| crystal | symmetry | case | functional | D(E) averaged from about 0.2 eV below to about 0.2 eV above EF [states/eV per atom] | E_strained − E_unstrained [meV per atom] | σ (uniaxial, tension positive) [GPa] |
|---|---|---|---|---|---|---|
| WMo3Ir2Pt2 | Pmm2 | +3.6% [010] uniaxial strain, lateral dimensions fixed | PBEsol | 0.583 | 31.36 | 17.82 |